Computed values

AlN (wurtzite), Ca content 16.7% and Ti content 16.7% of cation sites, stress-free, one quasi-random Al32Ca8Ti8N48 cell, uniform polarization reversal through the layered hexagonal structure by PBEsol (remark: not checked against measurements) => activation barrier for ferroelectric switching 129.9 meV per formula unit, energy of the polarization-reversed state with respect to the starting state, for a fixed dopant arrangement -4.9 meV per formula unit, spontaneous polarisation along c, taken as half the switched charge 117.7 μC/cm2
one extra Ba atom in organosilicate glass (SiCOH) with a 1:1 methyl:Si ratio, charge 0, mean over cells' lowest sites by r2SCAN+rVV10 on r2SCAN geometries (remark: not checked against measurements; the glass is a bond-switching model) => solution energy relative to bulk Ba -0.21 eV, dissolution energy with respect to a free Ba atom -2.40 eV